Computed values

1. orthorhombic NbF3 [No. 72]: r2SCAN calculated density 3.58 g/cm3, atomisation energy per atom 5.22 eV/atom [observed: NbF3 (Pm-3m): density = 4.02 g/cm³]
2. SrNiAg [P21/m]: r2SCAN calculated density 5.85 g/cm3, energy above the convex hull of competing phases 91 meV atom⁻¹, atomisation energy per atom 3.21 eV/atom, DOS at EF 0.73 per eV per atom
3. orthorhombic SrMnGeO5 [No. 58]: r2SCAN+U calculated density 4.61 g/cm3, energy above the convex hull of competing phases 111 meV atom⁻¹
4. GeO2 [I41/amd]: r2SCAN calculated density 5.60 g/cm3, energy above the convex hull of competing phases 83 meV atom⁻¹, atomisation energy per atom 4.92 eV/atom [observed: GeO2 (phase not stated): density = 4.228 g/cm³ (298 K), cohesive energy = 5.01 eV per atom (heats of formation)]